Calculated properties

## wurtzite AlN with Mg on 16.7% of the cation sites and Si on 16.7% of the cation sites, (0001) film at +1% biaxial strain, one quasi-random Al32Mg8Si8N48 cell
r²SCAN+rVV10 results
remark: this method missed its lab check
optical dielectric constant normal to the c-axis: 4.26
high-frequency relative permittivity ε<sub>∞</sub> along c: 4.43

## wurtzite Al<sub>0.83</sub>Sc<sub>0.17</sub>N doped with 2.08% Lu on the cation sites, cell and ions relaxed to zero stress, single Al<sub>39</sub>Sc<sub>8</sub>LuN<sub>48</sub> SQS cell
DFT (r2SCAN) results
remark: the same calculation in r2SCAN+rVV10 missed its lab check
optical dielectric constant normal to the c-axis: 4.64
high-frequency relative permittivity ε<sub>∞</sub> along c: 4.83

## wurtzite Al<sub>0.75</sub>Sc<sub>0.25</sub>N doped with 8.33% B on the cation sites, (0001) film, equibiaxial strain -3%, one SQS realization, cell contents Al<sub>32</sub>Sc<sub>12</sub>B<sub>4</sub>N<sub>48</sub>
r²SCAN+rVV10 results
remark: this method missed its lab check
optical dielectric constant normal to the c-axis: 4.90
high-frequency relative permittivity ε<sub>∞</sub> along c: 5.09

## wurtzite AlN with Sb on 4.17% of the cation sites, stress-free, one quasi-random Al46Sb2N48 cell
r²SCAN+rVV10 results
remark: this method missed its lab check
optical dielectric constant normal to the c-axis: 4.54
high-frequency relative permittivity ε<sub>∞</sub> along c: 4.72

## wurtzite GaN co-doped with Zn (4.17% of cation sites) and Ge (4.17% of cation sites), cell and ions relaxed to zero stress, single Ga<sub>44</sub>Zn<sub>2</sub>Ge<sub>2</sub>N<sub>48</sub> SQS cell
DFT (PBEsol) results
remark: the same calculation in r2SCAN+rVV10 missed its lab check
optical dielectric constant normal to the c-axis: 5.91
high-frequency relative permittivity ε<sub>∞</sub> along c: 6.10

## Si-doped wurtzite AlN with Si on 6.25% of cation sites and charge-compensating vacancies on 2.08% of cation sites, (0001) film, equibiaxial strain +2%, one SQS realization, cell contents Al<sub>44</sub>Si<sub>3</sub>N<sub>48</sub>
DFT (r2SCAN) results
remark: the same calculation in r2SCAN+rVV10 missed its lab check
optical dielectric constant normal to the c-axis: 4.25
high-frequency relative permittivity ε<sub>∞</sub> along c: 4.39

## wurtzite ZnO doped with 16.7% Mg on the cation sites, (0001) film, equibiaxial strain -1%, one SQS realization, cell contents Zn<sub>40</sub>Mg<sub>8</sub>O<sub>48</sub>
DFT (LDA) results
remark: the same calculation in r2SCAN+rVV10 missed its lab check
optical dielectric constant normal to the c-axis: 4.40
high-frequency relative permittivity ε<sub>∞</sub> along c: 4.53

## layer-ordered wurtzite AlN with La on 25% of cation sites, all in every second (0001) cation layer, Al<sub>36</sub>La<sub>12</sub>N<sub>48</sub> supercell, cell shape and volume relaxed to zero stress
DFT (LDA) results
remark: the same calculation in r2SCAN+rVV10 missed its lab check
optical dielectric constant normal to the c-axis: 6.45
high-frequency relative permittivity ε<sub>∞</sub> along c: 5.91

## wurtzite GaN co-doped with Zn (4.17% of cation sites) and Ti (4.17% of cation sites), cell and ions relaxed to zero stress, single Ga<sub>44</sub>Zn<sub>2</sub>Ti<sub>2</sub>N<sub>48</sub> SQS cell
DFT (PBEsol) results
remark: the same calculation in r2SCAN+rVV10 missed its lab check
optical dielectric constant normal to the c-axis: 6.03
high-frequency relative permittivity ε<sub>∞</sub> along c: 6.28

## wurtzite Al<sub>0.75</sub>Sc<sub>0.25</sub>N co-doped with Mg (8.33% of cation sites) and Hf (8.33% of cation sites), cell and ions relaxed to zero stress, single Al<sub>28</sub>Sc<sub>12</sub>Hf<sub>4</sub>Mg<sub>4</sub>N<sub>48</sub> SQS cell
hybrid DFT (HSE06) results
remark: the same calculation in r2SCAN+rVV10 missed its lab check
optical dielectric constant normal to the c-axis: 4.79
high-frequency relative permittivity ε<sub>∞</sub> along c: 5.06

## wurtzite AlN co-doped with Be (25% of cation sites) and Si (25% of cation sites), cell and ions relaxed to zero stress, single Al<sub>24</sub>Be<sub>12</sub>Si<sub>12</sub>N<sub>48</sub> SQS cell
r²SCAN+rVV10 results
remark: this method missed its lab check
optical dielectric constant normal to the c-axis: 4.31
high-frequency relative permittivity ε<sub>∞</sub> along c: 4.48

## wurtzite ZnO doped with 8.33% Ca on the cation sites, (0001) film, equibiaxial strain +2%, one SQS realization, cell contents Zn<sub>44</sub>Ca<sub>4</sub>O<sub>48</sub>
r²SCAN+rVV10 results
remark: this method missed its lab check
optical dielectric constant normal to the c-axis: 4.25
high-frequency relative permittivity ε<sub>∞</sub> along c: 4.24

## wurtzite GaN with Li on 12.5% of the cation sites and Hf on 25% of the cation sites, stress-free, one quasi-random Ga30Hf12Li6N48 cell
r²SCAN+rVV10 results
remark: this method missed its lab check
optical dielectric constant normal to the c-axis: 5.75
high-frequency relative permittivity ε<sub>∞</sub> along c: 6.06

## wurtzite ZnO co-doped with Li (4.17% of cation sites) and B (4.17% of cation sites), cell and ions relaxed to zero stress, single Zn<sub>44</sub>Li<sub>2</sub>B<sub>2</sub>O<sub>48</sub> SQS cell
DFT (r2SCAN) results
remark: the same calculation in r2SCAN+rVV10 missed its lab check
optical dielectric constant normal to the c-axis: 4.17
high-frequency relative permittivity ε<sub>∞</sub> along c: 4.24

## wurtzite Al<sub>0.67</sub>Sc<sub>0.33</sub>N doped with 2.08% Gd on the cation sites, cell and ions relaxed to zero stress, single Al<sub>31</sub>Sc<sub>16</sub>GdN<sub>48</sub> SQS cell
DFT (LDA) results
remark: the same calculation in r2SCAN+rVV10 missed its lab check
optical dielectric constant normal to the c-axis: 5.47
high-frequency relative permittivity ε<sub>∞</sub> along c: 5.74

## wurtzite GaN with Sc on 25% of the cation sites, (0001) film at +1% biaxial strain, one quasi-random Ga36Sc12N48 cell
DFT (r2SCAN) results
remark: the same calculation in r2SCAN+rVV10 missed its lab check
optical dielectric constant normal to the c-axis: 5.72
high-frequency relative permittivity ε<sub>∞</sub> along c: 5.84